When the reaction O-H* + WF6 → O-WF5* + HF at a full inhibitor layer of acetic acid (bound by AcOH + OH* → C2H3O2* + H2O; 5.4 per nm²) on a-Al2O3 (7.2 OH/nm²) (A = 1.11 nm², P = 10 Pa) is calculated with transition-state theory on optB88-vdW//r²SCAN+rVV10 (remark: not checked against measurements; an unconfirmed saddle; one patch of a glass that a learned potential made; the reference layer relaxed to a lower form; the slab has a lower form; with estimated vibrations), the Arrhenius activation energy of the reaction from the adsorbed state (400 °C) is 2.50 eV, the log10 of the rate constant of the reaction from the adsorbed state in s⁻¹ (400 °C) is -5.5 and the log10 of the reaction probability per collision (400 °C) is -20.7.
When the reaction [C2H4O]H* + HfCl4 → [C2H4O]HfCl3* + HCl at a full inhibitor layer of ethanol (bound by EtOH → C2H5O* + ½ H2; 4.2 per nm²) on bare platinum(111) (A = 1.67 nm², P = 10 Pa) is calculated with transition-state theory on rev-vdW-DF2//r²SCAN+rVV10 (remark: not checked against measurements; from a constrained structure, not a true saddle; the reference layer relaxed to a lower form; with estimated vibrations), the Arrhenius activation energy of the reaction from the adsorbed state (250 °C) is 1.11 eV, the log10 of the rate constant of the reaction from the adsorbed state in s⁻¹ (250 °C) is 2.4 and the log10 of the reaction probability per collision (250 °C) is -3.5.
We ran transition-state theory on r²SCAN+rVV10 on the reaction Hf(NMe2)4 → C8H23HfN4* + H* (by C-H scission; Hf(NMe2)4 = tetrakis(dimethylamido)hafnium) at a full inhibitor layer of ethanol (bound by EtOH → C2H5O* + ½ H2; 5.9 per nm²) on bare molybdenum(110) (A = 1.54 nm², P = 10 Pa) (remark: not checked against measurements; an unconfirmed saddle; with estimated vibrations) and found that its Arrhenius activation energy of the reaction from the adsorbed state (250 °C) is 1.33 eV, its log10 of the prefactor of the reaction from the adsorbed state in s⁻¹ (250 °C) is 9.1, its log10 of the rate constant of the reaction from the adsorbed state in s⁻¹ (250 °C) is -3.7, its log10 of the reverse rate constant in s⁻¹ (250 °C) is 4.1 and its log10 of the reaction probability per collision (250 °C) is -17.8.
We ran transition-state theory on HSE06-D3(BJ)//r²SCAN+rVV10 on the reaction Ru(CO)3(dmbd·H)* + H2 → RuH(CO)3* + dmbd·H2 on methylated amorphous SiO2 (a model of SiOCH), with 2.8 Si-CH3 and 1.4 OH per nm², carrying the product of O-H* + Ru(dmbd)(CO)3 → O-Ru(CO)3(dmbd·H)* (A = 1.45 nm², P = 10 Pa) (remark: not checked against measurements; a higher saddle may lie on the way; one patch of a glass that a learned potential made; the slab may have a lower form) and found that its Arrhenius activation energy of the reaction from the adsorbed state (250 °C) is 0.88 eV, its log10 of the rate constant of the reaction from the adsorbed state in s⁻¹ (250 °C) is 3.0, its log10 of the reverse rate constant in s⁻¹ (250 °C) is 4.4 and its log10 of the reaction probability per collision (250 °C) is -9.7.
We ran transition-state theory on rev-vdW-DF2//r²SCAN+rVV10 on the reaction [C4H9O3P]H* + Hf(NMe2)4 → [C4H9O3P]Hf(NMe2)3* + HNMe2 (Hf(NMe2)4 = tetrakis(dimethylamido)hafnium) at a full inhibitor layer of butylphosphonic acid (bound by BuPO3H2 → PC4H10O3* + ½ H2; 5.6 per nm²) on clean TiN (100) facet (A = 1.78 nm², P = 10 Pa) (remark: not checked against measurements; from a constrained structure, not a true saddle; its electronic state is in doubt; with estimated vibrations) and found that its Arrhenius activation energy of the reaction from the adsorbed state (250 °C) is 6.89 eV and its log10 of the rate constant of the reaction from the adsorbed state in s⁻¹ (250 °C) is -58.6.
When the reaction C4H12NOSi* + H2O → C4H13NOSi + OH* at a full inhibitor layer of bis(dimethylamino)dimethylsilane (bound by SiMe2(NMe2)2 + H* → SiC4H12N* + C2H7N; 2.3 per nm²) on hydroxylated (-111) surface of monoclinic ZrO2, with 4.5 bridging OH groups per nm² (A = 1.33 nm², P = 10 Pa) is calculated with transition-state theory on r²SCAN+rVV10 (remark: this method missed its lab check on layers' densities and losses; a higher saddle may lie on the way), the Arrhenius activation energy of the reaction from the adsorbed state (250 °C) is 1.43 eV, the log10 of the prefactor of the reaction from the adsorbed state in s⁻¹ (250 °C) is 12.7, the log10 of the rate constant of the reaction from the adsorbed state in s⁻¹ (250 °C) is -1.1, the log10 of the reverse rate constant in s⁻¹ (250 °C) is 3.8 and the log10 of the reaction probability per collision (250 °C) is -8.6.
We ran transition-state theory on r²SCAN+rVV10 on the reaction N-H* + BCl3 → N-BCl2* + HCl on amorphous Si2N2O (1.7 NH2/nm², 3.4 OH/nm², 3.4 NH/nm²) (A = 1.18 nm², P = 10 Pa) (remark: this method missed its lab check on sticking probabilities; includes a surface proton's move; its edge-sharing tetrahedra may be unusually reactive; one patch of a glass that a learned potential made; the slab has a lower form; with estimated vibrations) and found that its Arrhenius activation energy of the reaction from the adsorbed state (250 °C) is 0.66 eV, its log10 of the prefactor of the reaction from the adsorbed state in s⁻¹ (250 °C) is 13.3 and its log10 of the rate constant of the reaction from the adsorbed state in s⁻¹ (250 °C) is 6.9.
When the reaction [C4H10O3Si]H* + Hf(NMe2)4 → [C4H10O3Si]Hf(NMe2)3* + HNMe2 (Hf(NMe2)4 = tetrakis(dimethylamido)hafnium) at a full inhibitor layer of butyltrihydroxysilane (bound by Si(nBu)(OH)3 + NH2* → SiC4H11O3* + NH3; 3.4 per nm²), less one molecule per cell, on amorphous Si3N4 with 4.3×10¹⁴ cm⁻² NH2 and 4.3×10¹⁴ cm⁻² NH (A = 1.16 nm², P = 10 Pa) is calculated with transition-state theory on HSE06-D3(BJ)//r²SCAN+rVV10 (remark: not checked against measurements; an unconfirmed saddle; its edge-sharing tetrahedra may be unusually reactive; one patch of a glass that a learned potential made; the reference layer relaxed to a lower form; the slab has a lower form; with estimated vibrations), the Arrhenius activation energy of the reaction from the adsorbed state (250 °C) is 0.12 eV, the log10 of the rate constant of the reaction from the adsorbed state in s⁻¹ (250 °C) is 8.4, the log10 of the reverse rate constant in s⁻¹ (250 °C) is 8.1 and the log10 of the reaction probability per collision (250 °C) is -0.1.